First-principles data

Mo3Ir (space group Pm-3n), Au substituting for Mo, 1 in 24 by HSEsol -> density of states within about 0.4 eV of the Fermi energy 0.704 states/eV per atom
Sn2In2Cu (space group #15), neutral interstitial Sn, 30-atom cell by HSE06 hybrid DFT -> density of states within about 0.4 eV of the Fermi energy 0.365 states/eV per atom
SnAuCu (space group #139), Pd substituting for Cu, 1 in 10 by DFT-LDA -> density of states within about 0.4 eV of the Fermi energy 0.317 states/eV per atom
RuNb2 (space group #164), neutral Nb monovacancy (next to 3 Nb and 5 Ru), 54-atom cell by DFT (PBEsol) -> density of states within about 0.4 eV of the Fermi energy 0.636 states/eV per atom